Computed values

When an O atom (bonded to H and C, and to Zr of the surface; donating an H bond to O) of intact adsorbed acetylacetone (enol) on bare monoclinic-phase ZrO2 (-111) substrate (coverage 0.75 per nm²) is calculated with PBEsol ΔSCF on r2SCAN+rVV10 geometries (remark: not checked against measurements; at best metastable, as a reacted form is lower), the core-level O 1s binding-energy shift (relative to O bonded to H and C in gaseous Hacac) is -0.89 eV.

We ran HSE06 ΔSCF on r2SCAN geometries on an O atom (of a hydroxyl; neighbours Ga at 1.85 Å (which has 4 O), Zn at 2.18 Å (5 O); H at 0.972 Å; 0.97 Å from the defect) at interstitial H (charge +1; as a hydroxyl; nearest metals Ga at 2.4 Å, Zn at 2.5 Å, Ga at 3.1 Å, In at 3.2 Å and Zn at 3.7 Å) in amorphous In-Ga-Zn-O (In:Ga:Zn = 3:2:1) (remark: a learned potential made the glass; without the cell's charged background, about 0.2 eV higher per unit of positive charge) and found that its O 1s chemical shift in binding energy, referenced to the average of all O sites in the defect-free film is 1.98 eV.

When an O atom (in C3H9AlNO; bonded to C and Al; accepting an H bond from O) of the adsorbed product of the step O-AlMe(OiPr)* + NH3 → O-Al(NH2)(OiPr)* + CH4 (earlier: AlMe2(OiPr) monomer binds at O-H and loses Me as CH4) on silanol-terminated SiO2 (α-cristobalite, (101) face) with 4.9 single ≡Si–OH sites per nm² (coverage 0.61 per nm²) is calculated with HSE06 ΔSCF on r2SCAN+rVV10 geometries (remark: not checked against measurements; the product may have lower forms), the O 1s core-level shift with respect to O bound to C and Al in gaseous dimethylaluminum isopropoxide is 0.13 eV.

We ran PBEsol ΔSCF on r2SCAN+rVV10 geometries on an O atom (in OH; bonded to H, and to Hf of the surface; accepting an H bond from O) of reacted H2O (split into OH (on Hf) and H (on O)) on bare monoclinic-phase HfO2 (-111) substrate (coverage 0.76 per nm²) (remark: not checked against measurements; other products may be lower) and found that its ΔBE(O 1s) vs. gas-phase H2O (reference O bonded to 2 H) is -3.71 eV.

We ran r2SCAN ΔSCF on r2SCAN+rVV10 geometries on an O atom (bonded to 3 Ir of the surface) of adsorbed atomic O on bare Ir(111) surface (coverage 0.98 per nm²) (remark: not checked against measurements) and found that its O 1s BE shift from O with 2 bonded H neighbors in H2O vapor (WF of the adsorbate-free surface added) is -4.18 eV, its initial-state O 1s binding energy shift (vs. O bound to 2 H in gaseous H2O, work function of the adsorbate-free surface added) is 2.44 eV and its screening contribution ΔE_scr to the O 1s XPS shift from O with 2 H nearest neighbours in H2O vapour, after adding the surface's pre-adsorption work function is -6.62 eV.

When an O atom (bonded to 2 Ga at 1.83 to 1.84 Å and 1 In at 2.25 Å; 2.9 Å from the defect's centre; 5.0 Å into the amorphous InGa3Zn2O8 from the interface) at an O vacancy (charge 0; 2.5 Å into the amorphous InGa3Zn2O8 from the interface) in a stack of HfO2 on InGa3Zn2O8 (both amorphous) is calculated with r2SCAN ΔSCF on HSE06 geometries (remark: atoms' shifts narrowly missed their lab check; one small model of the interface), the E_B(O 1s, with defect) − E_B(O 1s, same atom without defect) is 0.09 eV.

When O on P's site next to a vacancy of In in zinc-blende InP (space group F-43m) (charge -2, atom: O with 3 In at 2.17 Å, part of the defect) is calculated with r2SCAN ΔSCF (remark: such values missed their lab check; one k-point can split like atoms by about 0.3 eV), the O 1s core-level shift with respect to O_P in the +1 charge state is -1.22 eV, the initial-state component of the O 1s XPS chemical shift, referenced to oxygen substituting for phosphorus in the +1 charge state is -1.59 eV and the final-state component of the O 1s CLS (vs. O_P with q = +1) is 0.37 eV.

When an O atom (neighbours Zn at 1.94 Å (which has 5 O), In at 2.10 Å (6 O), In at 2.19 Å (6 O), In at 2.27 Å (6 O)) in amorphous In-Ga-Zn-O (In:Ga:Zn = 4:1:1) (defect-free, quenched sample 4) is calculated with LAK ΔSCF on r2SCAN geometries (remark: not checked against measurements; a learned potential made the glass), the O 1s chemical shift in binding energy, referenced to the average of all O sites in the defect-free film is -0.40 eV.

We ran HSE06 ΔSCF on r2SCAN geometries on an O atom (neighbours In at 2.17 Å (which has 5 O), In at 2.22 Å (5 O), In at 2.28 Å (4 O), In at 2.32 Å (6 O); 3.64 Å from the defect) at an O vacancy (charge 0; the missing O was bonded to 3 In; nearest metals In at 1.5 Å, In at 1.8 Å, In at 3.0 Å, In at 3.6 Å and In at 3.7 Å) in a-In2O3 (remark: not checked against measurements; a learned potential made the glass) and found that its O 1s chemical shift in binding energy, referenced to the average of all O sites in the defect-free film is 0.31 eV.

We ran PBEsol ΔSCF on r2SCAN geometries on an O atom (bonded to 1 Ti at 1.96 Å and 2 Hf at 2.00 to 2.13 Å; 2.7 Å from the defect's centre; 1.9 Å into the amorphous HfO2 from the electrode's outer plane) at interstitial F (1.8 Å into the amorphous HfO2 from the electrode's outer plane) in a stack of a-HfO2/a-SiO2 between TiN(001) electrodes with 1.7 extra O atoms per nm² (remark: atoms' shifts narrowly missed their lab check; one small model of the interface; includes a wider rearrangement of the stack; the shift's zero is unsure by a few tenths of an eV) and found that its shift in the oxygen 1s core-electron binding energy from its mean between 3 and 5.5 Å from the metal in defect-free amorphous HfO2 is -0.83 eV, its initial-state term of ΔE_B(O 1s) relative to the mean E_B at 3–5.5 Å from the metal in defect-free amorphous HfO2 is -0.48 eV and its final-state term of ΔE_B(O 1s) relative to the mean E_B at 3–5.5 Å from the metal in defect-free amorphous HfO2 is -0.35 eV.

We ran PBEsol ΔSCF on r2SCAN+rVV10 geometries on an O atom (in C3H9GeO3; bonded to C and Ge) of reacted Ge(OMe)4 (split into C3H9GeO3 (on Cu) and CH3O (on Cu)) on bare Cu(111) surface (coverage 1.14 per nm²) (remark: not checked against measurements; other products may be lower) and found that its core-level O 1s binding-energy shift (relative to O bonded to C and Ge in gaseous Ge(OMe)4, after adding the adsorbate-free surface's work function) is -1.48 eV.

We ran r2SCAN ΔSCF on HSE06 geometries on an O atom (bonded to 1 H at 0.97 Å, 2 Hf at 2.17 to 2.27 Å and 1 Zn at 2.22 Å; bonded to the added H; 1.2 Å into the amorphous HfO2 from the interface) at an O vacancy with added H (charge +1; 0.4 Å into the amorphous HfO2 from the interface) in a stack of HfO2 on In3GaZn2O8 (both amorphous) (remark: atoms' shifts narrowly missed their lab check; one small model of the interface; atoms move off their sites; the passivant doesn't stay bonded at the defect) and found that its E_B(O 1s, with defect) − E_B(O 1s, same atom without defect) is 2.19 eV.

When an O atom (neighbours Ga at 1.89 Å (which has 5 O), Ga at 1.89 Å (5 O), In at 2.21 Å (6 O); 2.42 Å from the defect) at interstitial H (charge -1; as H on metal; nearest metals Zn at 1.6 Å, Ga at 1.9 Å, Zn at 2.3 Å, Ga at 2.8 Å and Ga at 3.0 Å) in amorphous In-Ga-Zn-O (In:Ga:Zn = 2:3:1) is calculated with HSE06 ΔSCF on r2SCAN geometries (remark: not checked against measurements; a learned potential made the glass; usually not the lowest form at this charge; without the cell's charged background, about 0.2 eV higher per unit of positive charge), the O 1s chemical shift in binding energy, referenced to the average of all O sites in the defect-free film is -0.65 eV.

When an O atom (neighbours Ga at 1.86 Å (which has 5 O), Zn at 1.93 Å (4 O), Zn at 1.95 Å (5 O); 3.22 Å from the defect) at an O vacancy (charge +2; the missing O was bonded to 1 Ga and 3 Zn; nearest metals Ga at 2.5 Å, Zn at 2.6 Å, Zn at 2.7 Å, Zn at 2.8 Å and Ga at 3.6 Å) in amorphous Ga-Zn oxide (Ga:Zn = 1:1) is calculated with r2SCAN ΔSCF (remark: not checked against measurements; a learned potential made the glass; includes a lasting rearrangement of the glass; without the cell's charged background, about 0.2 eV higher per unit of positive charge), the O 1s chemical shift in binding energy, referenced to the average of all O sites in the defect-free film is -1.02 eV.

When an O atom (in MoO2; bonded to Mo; one of 2 alike) of the adsorbed product of the step O-H* + O-MoO2Cl* → (O)2MoO2* + HCl (earlier: MoO2Cl2 binds at O-H and loses Cl as HCl) on dimerized Si(100) (2×1) fully covered by OH/H pairs, one per dimer, with the OH groups in line along one side of the row (coverage 0.85 per nm²) is calculated with r2SCAN ΔSCF on r2SCAN+rVV10 geometries (remark: not checked against measurements; the product may have lower forms; less sure, as electrons probably drifted into a level that the hole pulls down), the ΔE_B(O 1s) relative to Mo-bonded O in MoO2Cl2 gas is -3.24 eV and the electronic relaxation part of the oxygen 1s XPS shift, referenced to O attached to Mo in MoO2Cl2 vapour is -1.82 eV.

When an O atom (bonded to 2 Si at 1.63 to 1.67 Å with an angle of 135°; 3.5 Å from the defect's centre; 0.9 Å into the amorphous SiO2 from the Si/SiO2 interface at the channel's lower face) at a Si dangling bond (backed by three Si) (charge 0; spin moment 1 μB; 0.7 Å into the Si from the Si/SiO2 interface at the channel's lower face) in a stack of lanthanum-doped HfO2/SiO2 on (001) silicon is calculated with HSE06 ΔSCF (remark: atoms' shifts narrowly missed their lab check; one small model of the interface; the mean of any spin-split line), the ΔE_B(O 1s) relative to the average inside the defect-free amorphous SiO2 on the upper channel surface is -0.88 eV.

We ran LAK ΔSCF on r2SCAN geometries on an O atom (neighbours In at 2.18 Å (which has 5 O), In at 2.20 Å (6 O), In at 2.22 Å (5 O), In at 2.40 Å (6 O); 2.4 Å from the defect) at an O vacancy holding one H (charge +1; as H on metal; the missing O was bonded to 4 In; nearest metals In at 2.0 Å, In at 2.4 Å, In at 2.5 Å, In at 2.6 Å and In at 3.2 Å) in amorphous In-Ga oxide (In:Ga = 3:1) (remark: not checked against measurements; a learned potential made the glass; without the cell's charged background, about 0.2 eV higher per unit of positive charge) and found that its O 1s chemical shift in binding energy, referenced to the average of all O sites in the defect-free film is -0.13 eV.

We ran HSE06 ΔSCF on an O atom (bonded to 4 Hf at 2.02 to 2.50 Å; 4.2 Å into the amorphous HfO2 from the interface) in a stack of a-HfO2/a-SiO2 stack (model 2) (remark: atoms' shifts narrowly missed their lab check; one small model of the interface) and found that its O 1s CLS vs. mean BE inside a-HfO2 is 0.39 eV.

When Ga-site Al neighboring the In vacancy in ZnGaInO4 (space group #10) (Ga and Zn ordered in rows, charge -3, on the In site with 6 O at 2.15 to 2.21 Å, atom: O with 1 Al at 1.78 Å and 2 In at 2.12 Å, 1.8 Å from the defect) is calculated with r2SCAN ΔSCF (remark: such values missed their lab check), the oxygen 1s core-electron binding energy minus its value at the same site in the defect-free lattice is -1.68 eV, the O 1s core-level binding energy shift relative to the average over O sites in the perfect crystal is -1.78 eV, the initial-state O 1s binding-energy shift with respect to the corresponding site in the pristine crystal is -2.05 eV and the ΔE_B(O 1s) due to final-state effects (vs. the same site in the pristine host) is 0.37 eV.

When an O atom (bonded to 1 Ga at 1.85 Å and 2 Zn at 1.90 to 1.95 Å; 4.6 Å from the defect's centre; 1.7 Å into the amorphous InGaZnO4 from the interface) at an O vacancy with added N (charge -1; 2.5 Å into the amorphous InGaZnO4 from the interface) in a stack of Al2O3 on InGaZnO4 (both amorphous) is calculated with PBEsol ΔSCF on HSE06 geometries (remark: atoms' shifts narrowly missed their lab check; one small model of the interface; includes a wider rearrangement of the stack), the E_B(O 1s, with defect) − E_B(O 1s, same atom without defect) is -0.30 eV, the ΔE_B^initial(O 1s) vs. the same atom without the defect is -0.33 eV and the final-state (screening) contribution to the O 1s binding energy shift relative to the same atom in the defect-free structure is 0.03 eV.

We ran HSE06 ΔSCF on r2SCAN geometries on an O atom (neighbours Ga at 2.03 Å (which has 5 O), In at 2.03 Å (4 O), In at 2.27 Å (5 O), In at 2.28 Å (5 O); 2.56 Å from the defect) at an O vacancy holding one H (charge +1; as H on metal; the missing O was bonded to 4 In; nearest metals In at 2.0 Å, In at 2.3 Å, In at 2.5 Å, In at 2.7 Å and In at 3.6 Å) in amorphous In-Ga-Zn-O (In:Ga:Zn = 2:1:1) (remark: not checked against measurements; a learned potential made the glass; without the cell's charged background, about 0.2 eV higher per unit of positive charge) and found that its O 1s chemical shift in binding energy, referenced to the average of all O sites in the defect-free film is 0.58 eV.

When an O atom (of a hydroxyl; neighbours Ga at 1.97 Å (which has 5 O), Ga at 1.99 Å (6 O); H at 0.970 Å; 0.97 Å from the defect) at interstitial H (charge +1; as a hydroxyl; nearest metals Ga at 2.5 Å, Ga at 2.5 Å, Ga at 2.7 Å, Ga at 3.3 Å and Ga at 3.5 Å) in a-In-Ga-O (cation ratio In:Ga = 1:2) is calculated with HSE06 ΔSCF on r2SCAN geometries (remark: a learned potential made the glass; without the cell's charged background, about 0.2 eV higher per unit of positive charge), the O 1s chemical shift in binding energy, referenced to the average of all O sites in the defect-free film is 1.61 eV.

We ran r2SCAN ΔSCF on an O atom (neighbours Ga at 1.84 Å (which has 4 O), Ga at 1.88 Å (4 O), In at 2.08 Å (5 O); 3.06 Å from the defect) at interstitial H (charge -1; as H on metal; nearest metals In at 1.7 Å, In at 2.0 Å, Ga at 3.2 Å, Ga at 3.5 Å and In at 3.5 Å) in a-In-Ga-O (cation ratio In:Ga = 1:1) (remark: not checked against measurements; a learned potential made the glass; usually not the lowest form at this charge; includes a lasting rearrangement of the glass; without the cell's charged background, about 0.2 eV higher per unit of positive charge) and found that its O 1s chemical shift in binding energy, referenced to the average of all O sites in the defect-free film is 0.58 eV.

When an O atom (bonded to 2 Si at 1.57 to 1.80 Å with an angle of 144°; 3.6 Å from the defect's centre; 3.1 Å into the amorphous SiO2 from the interface) at an O dangling bond (backed by one Si) (charge -1; 4.0 Å into the amorphous SiO2 from the interface) in a stack of Si(001)–SiO2 interface is calculated with PBEsol ΔSCF on HSE06 geometries (remark: atoms' shifts narrowly missed their lab check; one small model of the interface), the O 1s XPS peak shift toward higher binding energy from the average position inside the amorphous SiO2 before the defect is introduced is -2.46 eV, the initial-state contribution to the O 1s core-level shift relative to the mean line position inside defect-free amorphous SiO2 is -2.08 eV and the final-state shift ΔE_FS(O 1s) vs. the mean line inside a-SiO2 without the defect is -0.38 eV.

We ran PBEsol ΔSCF on HSE06 geometries on an O atom (bonded to 2 Si at 1.62 to 1.64 Å with an angle of 132°; 3.1 Å from the defect's centre; 2.9 Å into the amorphous SiO2 from the interface) at an O vacancy (charge 0; 0.2 Å into the Si0.75Ge0.25 from the interface) in a stack of SiO2 on Si0.75Ge0.25(001) strained to Si (remark: atoms' shifts narrowly missed their lab check; one small model of the interface; the alloy is an ordered stand-in) and found that its O 1s XPS peak shift toward higher binding energy from the average position inside the amorphous SiO2 before the defect is introduced is -0.16 eV, its initial-state contribution to the O 1s core-level shift relative to the mean line position inside defect-free amorphous SiO2 is 0.07 eV and its final-state shift ΔE_FS(O 1s) vs. the mean line inside a-SiO2 without the defect is -0.23 eV.

When Zn-site Na neighboring the O vacancy in wurtzite ZnO (space group #186) (charge -1, atom: O with 3 Zn at 1.92 to 1.93 Å and 1 Na at 2.17 Å, 2.2 Å from the defect) is calculated with r2SCAN ΔSCF (remark: such values missed their lab check), the O 1s binding energy shift with respect to the pristine bulk is -1.08 eV, the initial-state term of ΔE_B(O 1s) (defective minus perfect crystal) is -1.21 eV and the final-state contribution to the O 1s core-level shift relative to the perfect crystal is 0.13 eV.

We ran PBEsol ΔSCF on r2SCAN geometries on Ge-site P neighboring interstitial O in zinc-blende Si0.5Ge0.5 (an ordered alloy, charge -1, atom: O with 2 Si at 1.72 to 1.73 Å, part of the defect) (remark: such values missed their lab check; one k-point can split like atoms by about 0.3 eV) and found that its O 1s core-level shift with respect to the oxygen interstitial in the 0 charge state is -0.72 eV.

When a surface O atom (bonded to 2 La, and to Hf of the adsorbate; 0.3 Å below the adsorbate-free surface's top heavy atom) beside the adsorbed product of the step O-H* + Hf(NMe2)4 → O-Hf(NMe2)3* + HNMe2 on hydroxylated h-La2O3(0001) with 10.0 OH nm⁻² (coverage 0.83 per nm²) is calculated with r2SCAN ΔSCF on r2SCAN+rVV10 geometries (remark: its lab check passed, but had no case like this; one of several forms of this termination; the surface is metastable, as it has a lower form; the substrate's O line converged slowly; the product may have lower forms; a little less sure, as it converged slowly), the O 1s CLS relative to the substrate component is 0.25 eV and the final-state component of the O 1s CLS (referenced to the substrate line) is 0.28 eV.

When Sc on Ga's site in beta-Ga2O3 (space group C2/m) (charge 0, on the Ga site with 6 O at 1.94 to 2.07 Å, atom: O with 3 Ga at 1.86 to 2.07 Å and 1 Sc at 2.13 Å, 2.1 Å from the defect) is calculated with PBEsol ΔSCF on r2SCAN geometries (remark: such values missed their lab check), the oxygen 1s core-electron binding energy minus its value at the same site in the defect-free lattice is -0.19 eV and the O 1s core-level binding energy shift relative to the average over O sites in the perfect crystal is -0.08 eV.

We ran r2SCAN ΔSCF on an O atom (neighbours Zn at 1.87 Å (which has 4 O), Zn at 1.97 Å (4 O), In at 2.03 Å (5 O); 3.18 Å from the defect) at an O vacancy (charge +2; the missing O was bonded to 2 In and 2 Zn; nearest metals In at 2.0 Å, In at 2.2 Å, Zn at 2.7 Å, Zn at 3.2 Å and Zn at 3.7 Å) in amorphous In-Ga-Zn-O (In:Ga:Zn = 1:3:2) (remark: not checked against measurements; a learned potential made the glass; without the cell's charged background, about 0.2 eV higher per unit of positive charge) and found that its O 1s chemical shift in binding energy, referenced to the average of all O sites in the defect-free film is -0.66 eV.

When an O atom (bonded to 3 In at 2.07 to 2.34 Å and 1 Hf at 2.23 Å; 0.9 Å into the amorphous In2O3 from the interface) in a stack of amorphous HfO2 on amorphous In2O3 is calculated with HSE06 ΔSCF (remark: atoms' shifts narrowly missed their lab check; one small model of the interface), the O 1s CLS vs. mean BE inside a-In2O3 is 0.06 eV.

When an O atom (neighbours Ga at 1.93 Å (which has 4 O), Zn at 1.98 Å (4 O), Zn at 1.99 Å (5 O), In at 2.17 Å (6 O); 2.52 Å from the defect) at an O vacancy (charge 0; the missing O was bonded to 1 In, 1 Ga and 2 Zn; nearest metals Zn at 1.5 Å, Ga at 1.7 Å, In at 1.9 Å, Zn at 2.6 Å and Zn at 3.6 Å) in amorphous In-Ga-Zn-O (In:Ga:Zn = 2:1:2) is calculated with r2SCAN ΔSCF (remark: not checked against measurements; a learned potential made the glass), the O 1s chemical shift in binding energy, referenced to the average of all O sites in the defect-free film is 0.16 eV.